crystal  symmetry  system  functional  remark  result
MgCdHg2Te4  R3m  (11-20) surface, 11.5 Å film  HSE  -  valence band maximum below the vacuum level 5.58 eV
NbSi  P213  (001) surface, 10.0 Å film  r²SCAN+rVV10  -  density of states within about 0.2 eV of the Fermi energy 0.518 states/eV per atom
SrHfB2C2  P-3m1, No. 164  P-on-C substitution (PC), 1 of 8 replaced  r²SCAN  -  energy of substitution 0.79 eV
Na2PdO3  C2/m  Li substituting for Na (site 2 of 3), 1 in 12  r²SCAN  -  unit-cell edge length a 5.339 angstrom; unit cell dimension b 9.244 angstrom; cell parameter along the c axis 5.568 angstrom; average nearest-neighbor distance at the 6-coordinate dopant site 2.138 angstrom; lattice volume change on a per-atom basis -1.633 %
KCdBi  P4/nmm, No. 129  -  LDA  -  elastic stiffness constant C13 17.79 GPa; elastic stiffness constant C33 44.13 GPa; isotropic Poisson ratio (VRH) 0.314; polycrystalline longitudinal elastic wave velocity v_l 2.689 km s⁻¹; transverse acoustic velocity v_T in polycrystalline form 1.400 km s⁻¹; Debye temperature derived from elastic moduli 149.4 K
Mo3Al8  C2/m, No. 12  -  HSE  doubtful: the average over energy may be far from the value at the Fermi level itself, and can even change the other way  density of states within about 0.4 eV of the Fermi energy 0.073 states/eV per atom
Zr3Mn3Ir3SiGe2  Imm2, No. 44  -  SevenNet-l3i5 (machine-learned potential)  doubtful: it relaxed to a cell whose proportions differ from the given one's by over 8%  transverse acoustic velocity v_T in polycrystalline form 1.976 km s⁻¹; Debye temperature derived from elastic moduli 268.9 K
Ba2PtNi  R3m  neutral Ba vacancy (site 2 of 2), 28-atom cell  r²SCAN  -  density of states within about 0.4 eV of the Fermi energy 0.657 states/eV per atom; spin polarisation near the Fermi level -4.00 %; total spin moment per cell 2.488 Bohr magnetons; largest on-site spin moment 0.468 Bohr magnetons
Zr5Cu2Al  I4/mmm  (100) surface, 10.7 Å film  HSEsol  -  theoretical band gap E_g 0.00 eV
Co2Sb2TeS  P21, No. 4  -  MACE-MPA-0 (machine-learned potential)  -  ΔH_f -0.25 eV/atom
RuIn2  P4/mmm, No. 123  neutral In vacancy defect (VIn), 24-atom host supercell  r²SCAN  -  density of states within about 0.4 eV of the Fermi energy 0.515 states/eV per atom
Zr2Ta3C5  I4/mmm, No. 139  neutral Ta vacancy defect (VTa) (site 2 of 2), 50-atom supercell, referenced to the pure elements  PET-MAD-S 1.6 (machine-learned potential)  -  E_form 4.47 eV